DFT results

Q: What does WC give for bismuth antimonide [P4/mmm, #123] (Pm starting geometry) (remark: doubtful)?
A: The Fermi velocity averaged over the Fermi surface is 12.85 10⁵ m/s.

Q: What does r2SCAN meta-GGA give for LaBiAl₂O₆ [P4₂/mcm, #132]?
A: The volume per atom is 10.8 Å3/atom.

Q: What does rev-vdW-DF2 give for SnSi2CGe2 [P3m1] (at 8 GPa)?
A: The near-Fermi-level density of states (DOS, window half-width ≈ 0.2 eV) is 0.354 states/eV per atom.

Task: estimate the DFT (PBE) result for copper tantalum selenide [P4̄3m, #215] (lattice fixed to that of Cu₃TaS₄).
Answer: theoretical minimum direct band gap 1.895 eV

Task: estimate the MACE-MPA-0 (machine-learned potential) result for CaIrSi₃ [I4mm, #107].
Answer: volume per atom 17.5 Å3/atom

Q: What does DFT (PBEsol) give for In5ScN6 [Cm]?
A: The electron effective mass is 0.08 m₀.

Q: What does DFT (PBE) give for Pb₂SnTiO₆ [P4mm, #99]?
A: The electron effective mass is 0.46 m₀.

Task: estimate the PBE0@PBE result for an isolated sheet of aluminum nitride.
Answer: ionization energy 6.61 eV

Task: estimate the HSE06 hybrid DFT result for Sr₂RuNbO₆ [P4/mbm, #127].
Answer: theoretical energy gap 0.00 eV

Q: What does HSE06 hybrid DFT give for Pb₃Ti₂SnO₉ [P4mm, #99] (biaxially strained by -1.5% in the (001) plane) (remark: doubtful: it includes the strain energy of another functional's geometry)?
A: The energy relative to the unstrained structure is -2.555 meV atom⁻¹.

Task: estimate the DFT-LDA result for SnPbSeTe [R3m] (-3.6% uniaxial strain along [0001]).
Answer: energy relative to the unstrained structure 5.580 meV atom⁻¹ and tension-positive uniaxial stress -1.722 GPa

Q: What does DFT (PBEsol) give for luzonite-type Ga₃InAs₄?
A: The volume per atom is 24.0 Å3/atom.